Simulation summary

| formula | space group | functional | hole effective mass (harmonic mean over directions) [m_e] |
|---|---|---|---|
| MgHg2STe2 | Cm | r2SCAN meta-GGA | 0.147 |